Calculated properties

non-crystalline BCH (atomic ratio B:C:H = 40:55:5, density 2.944 g/cm³) by r2SCAN+rVV10 (remark: a learned potential made the glass; the glass is under strong stress) → Cahill-Pohl minimum thermal conductivity at 300 K 1.9 W/(m K), Cahill-Pohl minimum thermal conductivity at high temperature 5.3 W/(m K), longitudinal speed of sound 14.6 km/s, transverse speed of sound 8.64 km/s
amorphous Ga53Zn33W14 oxide by r2SCAN+rVV10 (remark: a learned potential made the glass) → Cahill-Pohl minimum thermal conductivity at 300 K 0.86 W/(m K), Cahill-Pohl minimum thermal conductivity at high temperature 0.95 W/(m K), longitudinal speed of sound 4.48 km/s, transverse speed of sound 2.38 km/s
non-crystalline TiMgOx (Ti:Mg = 88:12) by r2SCAN+rVV10 (remark: a learned potential made the glass) → Cahill-Pohl minimum thermal conductivity at 300 K 1.2 W/(m K), Cahill-Pohl minimum thermal conductivity at high temperature 1.5 W/(m K), longitudinal speed of sound 6.56 km/s, transverse speed of sound 3.42 km/s
non-crystalline P–Se–S (10 at.% P, 77 at.% Se and 13 at.% S) by r2SCAN+rVV10 (remark: a learned potential made the glass; its conductivities tend to be high) → Cahill-Pohl minimum thermal conductivity at 300 K 0.24 W/(m K), Cahill-Pohl minimum thermal conductivity at high temperature 0.24 W/(m K), longitudinal speed of sound 2.06 km/s, transverse speed of sound 1.11 km/s
amorphous ZrTiO4 by r2SCAN+rVV10 (remark: a learned potential made the glass) → Cahill-Pohl minimum thermal conductivity at 300 K 1.2 W/(m K), Cahill-Pohl minimum thermal conductivity at high temperature 1.4 W/(m K), longitudinal speed of sound 6.37 km/s, transverse speed of sound 3.26 km/s
amorphous As50Ga17Te33 by r2SCAN+rVV10 (remark: a learned potential made the glass; its conductivities tend to be high) → Cahill-Pohl minimum thermal conductivity at 300 K 0.31 W/(m K), Cahill-Pohl minimum thermal conductivity at high temperature 0.32 W/(m K), longitudinal speed of sound 2.57 km/s, transverse speed of sound 1.42 km/s
non-crystalline Al-Zr-Hf-O-N (cation ratio Al:Zr:Hf = 56:26:18, N/(N+O) = 0.5) by r2SCAN+rVV10 (remark: a learned potential made the glass) → Cahill-Pohl minimum thermal conductivity at 300 K 1.2 W/(m K), Cahill-Pohl minimum thermal conductivity at high temperature 1.4 W/(m K), longitudinal speed of sound 6.45 km/s, transverse speed of sound 3.47 km/s
non-crystalline Zn0.48Ge0.3Ga0.12W0.1Ox by r2SCAN+rVV10 (remark: a learned potential made the glass) → Cahill-Pohl minimum thermal conductivity at 300 K 0.84 W/(m K), Cahill-Pohl minimum thermal conductivity at high temperature 0.92 W/(m K), longitudinal speed of sound 4.48 km/s, transverse speed of sound 2.31 km/s
non-crystalline B0.68Na0.17P0.15Ox by r2SCAN+rVV10 (remark: a learned potential made the glass) → Cahill-Pohl minimum thermal conductivity at 300 K 0.99 W/(m K), Cahill-Pohl minimum thermal conductivity at high temperature 1.1 W/(m K), longitudinal speed of sound 4.93 km/s, transverse speed of sound 2.75 km/s
amorphous Si72Ca28 oxide by r2SCAN+rVV10 (remark: a learned potential made the glass) → Cahill-Pohl minimum thermal conductivity at 300 K 1.0 W/(m K), Cahill-Pohl minimum thermal conductivity at high temperature 1.2 W/(m K), longitudinal speed of sound 5.63 km/s, transverse speed of sound 3.18 km/s
non-crystalline Zn0.51Ga0.49Ox by r2SCAN+rVV10 (remark: a learned potential made the glass) → Cahill-Pohl minimum thermal conductivity at 300 K 0.95 W/(m K), Cahill-Pohl minimum thermal conductivity at high temperature 1.1 W/(m K), longitudinal speed of sound 5.04 km/s, transverse speed of sound 2.56 km/s
non-crystalline Zn0.65W0.2Ga0.15Ox by r2SCAN+rVV10 (remark: a learned potential made the glass) → Cahill-Pohl minimum thermal conductivity at 300 K 0.78 W/(m K), Cahill-Pohl minimum thermal conductivity at high temperature 0.84 W/(m K), longitudinal speed of sound 4.09 km/s, transverse speed of sound 2.13 km/s
non-crystalline Ta0.51Ba0.25Si0.17Zr0.07Ox by r2SCAN+rVV10 (remark: a learned potential made the glass) → Cahill-Pohl minimum thermal conductivity at 300 K 0.70 W/(m K), Cahill-Pohl minimum thermal conductivity at high temperature 0.75 W/(m K), longitudinal speed of sound 4.01 km/s, transverse speed of sound 2.08 km/s
non-crystalline Si0.56La0.3Ti0.14Ox by r2SCAN+rVV10 (remark: a learned potential made the glass) → Cahill-Pohl minimum thermal conductivity at 300 K 0.91 W/(m K), Cahill-Pohl minimum thermal conductivity at high temperature 1.0 W/(m K), longitudinal speed of sound 5.01 km/s, transverse speed of sound 2.74 km/s
non-crystalline Si–Sb–Se (15 at.% Si, 15 at.% Sb and 70 at.% Se) by r2SCAN+rVV10 (remark: a learned potential made the glass; its conductivities tend to be high) → Cahill-Pohl minimum thermal conductivity at 300 K 0.24 W/(m K), Cahill-Pohl minimum thermal conductivity at high temperature 0.25 W/(m K), longitudinal speed of sound 2.10 km/s, transverse speed of sound 1.13 km/s
non-crystalline Ta0.16Zr0.15La0.05Te0.64Ox by r2SCAN+rVV10 (remark: a learned potential made the glass) → Cahill-Pohl minimum thermal conductivity at 300 K 0.64 W/(m K), Cahill-Pohl minimum thermal conductivity at high temperature 0.67 W/(m K), longitudinal speed of sound 3.43 km/s, transverse speed of sound 1.97 km/s
amorphous Si80B20 oxynitride with 72% N by r2SCAN+rVV10 (remark: a learned potential made the glass) → Cahill-Pohl minimum thermal conductivity at 300 K 1.5 W/(m K), Cahill-Pohl minimum thermal conductivity at high temperature 2.2 W/(m K), longitudinal speed of sound 9.16 km/s, transverse speed of sound 5.25 km/s
non-crystalline Sn0.49Al0.4In0.11Ox by r2SCAN+rVV10 (remark: a learned potential made the glass) → Cahill-Pohl minimum thermal conductivity at 300 K 1.1 W/(m K), Cahill-Pohl minimum thermal conductivity at high temperature 1.3 W/(m K), longitudinal speed of sound 6.02 km/s, transverse speed of sound 3.15 km/s
amorphous Si90Mg10 oxynitride with 16% N by r2SCAN+rVV10 (remark: a learned potential made the glass) → Cahill-Pohl minimum thermal conductivity at 300 K 1.2 W/(m K), Cahill-Pohl minimum thermal conductivity at high temperature 1.5 W/(m K), longitudinal speed of sound 6.91 km/s, transverse speed of sound 4.07 km/s
non-crystalline Zn0.49In0.39Al0.12Ox by r2SCAN+rVV10 (remark: a learned potential made the glass) → Cahill-Pohl minimum thermal conductivity at 300 K 0.93 W/(m K), Cahill-Pohl minimum thermal conductivity at high temperature 1.0 W/(m K), longitudinal speed of sound 5.12 km/s, transverse speed of sound 2.56 km/s
non-crystalline Ge–As–Se (38 at.% Ge, 7 at.% As and 55 at.% Se) by r2SCAN+rVV10 (remark: a learned potential made the glass; its conductivities tend to be high) → Cahill-Pohl minimum thermal conductivity at 300 K 0.32 W/(m K), Cahill-Pohl minimum thermal conductivity at high temperature 0.32 W/(m K), longitudinal speed of sound 2.57 km/s, transverse speed of sound 1.39 km/s
non-crystalline Ge–As–S (6 at.% Ge, 15 at.% As and 79 at.% S) by r2SCAN+rVV10 (remark: a learned potential made the glass; its conductivities tend to be high) → Cahill-Pohl minimum thermal conductivity at 300 K 0.32 W/(m K), Cahill-Pohl minimum thermal conductivity at high temperature 0.32 W/(m K), longitudinal speed of sound 2.53 km/s, transverse speed of sound 1.37 km/s
amorphous Si67Al33 oxynitride with 38% N by r2SCAN+rVV10 (remark: a learned potential made the glass) → Cahill-Pohl minimum thermal conductivity at 300 K 1.4 W/(m K), Cahill-Pohl minimum thermal conductivity at high temperature 1.9 W/(m K), longitudinal speed of sound 8.24 km/s, transverse speed of sound 4.69 km/s
non-crystalline In0.63Sn0.23Si0.08W0.06Ox by r2SCAN+rVV10 (remark: a learned potential made the glass) → Cahill-Pohl minimum thermal conductivity at 300 K 0.87 W/(m K), Cahill-Pohl minimum thermal conductivity at high temperature 0.97 W/(m K), longitudinal speed of sound 4.82 km/s, transverse speed of sound 2.45 km/s
non-crystalline titanium hafnium oxide (Hf/(Ti+Hf) = 0.12) by r2SCAN+rVV10 (remark: a learned potential made the glass) → Cahill-Pohl minimum thermal conductivity at 300 K 1.2 W/(m K), Cahill-Pohl minimum thermal conductivity at high temperature 1.4 W/(m K), longitudinal speed of sound 6.18 km/s, transverse speed of sound 3.27 km/s
non-crystalline Al0.58Hf0.42Ox by r2SCAN+rVV10 (remark: a learned potential made the glass) → Cahill-Pohl minimum thermal conductivity at 300 K 1.2 W/(m K), Cahill-Pohl minimum thermal conductivity at high temperature 1.4 W/(m K), longitudinal speed of sound 5.94 km/s, transverse speed of sound 3.21 km/s
amorphous In76Zn18Hf6 oxide by r2SCAN+rVV10 (remark: a learned potential made the glass) → Cahill-Pohl minimum thermal conductivity at 300 K 0.90 W/(m K), Cahill-Pohl minimum thermal conductivity at high temperature 1.0 W/(m K), longitudinal speed of sound 5.04 km/s, transverse speed of sound 2.49 km/s
non-crystalline Ga–Se–S (18 at.% Ga, 33 at.% Se and 49 at.% S) by r2SCAN+rVV10 (remark: a learned potential made the glass; its conductivities tend to be high) → Cahill-Pohl minimum thermal conductivity at 300 K 0.33 W/(m K), Cahill-Pohl minimum thermal conductivity at high temperature 0.33 W/(m K), longitudinal speed of sound 2.60 km/s, transverse speed of sound 1.40 km/s
non-crystalline Si–Sb–Se (15 at.% Si, 30 at.% Sb and 55 at.% Se) by r2SCAN+rVV10 (remark: a learned potential made the glass; its conductivities tend to be high) → Cahill-Pohl minimum thermal conductivity at 300 K 0.27 W/(m K), Cahill-Pohl minimum thermal conductivity at high temperature 0.27 W/(m K), longitudinal speed of sound 2.33 km/s, transverse speed of sound 1.27 km/s
non-crystalline Hf0.54Zr0.26Al0.15La0.05Ox by r2SCAN+rVV10 (remark: a learned potential made the glass) → Cahill-Pohl minimum thermal conductivity at 300 K 0.98 W/(m K), Cahill-Pohl minimum thermal conductivity at high temperature 1.1 W/(m K), longitudinal speed of sound 5.25 km/s, transverse speed of sound 2.70 km/s
non-crystalline lithium-tantalum-oxygen (20 at.% Li, 20 at.% Ta and 60 at.% O) by r2SCAN+rVV10 (remark: a learned potential made the glass) → Cahill-Pohl minimum thermal conductivity at 300 K 0.84 W/(m K), Cahill-Pohl minimum thermal conductivity at high temperature 0.91 W/(m K), longitudinal speed of sound 4.10 km/s, transverse speed of sound 2.29 km/s
non-crystalline Ge–Te–Se (5 at.% Ge, 32 at.% Te and 63 at.% Se) by r2SCAN+rVV10 (remark: a learned potential made the glass; its conductivities tend to be high) → Cahill-Pohl minimum thermal conductivity at 300 K 0.23 W/(m K), Cahill-Pohl minimum thermal conductivity at high temperature 0.23 W/(m K), longitudinal speed of sound 2.01 km/s, transverse speed of sound 1.08 km/s